DFT results

1. ZB gallium monoarsenide, Be–As defect pair (Be_Ga–As_Ga), charge 0, spin 1/2, about Cs symmetry, nucleus: As with 3 Ga at 2.48 to 2.49 Å and 1 As at 2.52 Å, 4.13 Å from the atom with the most spin, mean of 2 alike: HSE06 ⁷⁵As nuclear quadrupole coupling constant 132 MHz, quadrupole asymmetry parameter 0.09, Voronoi atomic spin population ρ 0.135 electrons, N_s↑ − N_s↓ in the atom's PAW sphere 0.006 electrons, site-projected net spin of p character (PAW sphere) 0.067 electrons